First-principles data

Task: estimate the PBEsol result for WZ AlAs (+1.5% (0001) biaxial strain).
Answer: ε_zz (z normal to the (0001) plane) -0.722 %

Task: estimate the PBE+D3(BJ) result for MoSSe in P-6m2 (uniaxially strained by -1.6% along [1-100]).
Answer: cell parameter a 3.175 angstrom, c-axis length 12.43 angstrom, mass density 6.274 g/cm³, average nearest-neighbour interatomic distance 2.452 angstrom, d_min(Se–first shell) 2.505 angstrom and longest center-to-vertex distance in the Se coordination polyhedron 2.516 angstrom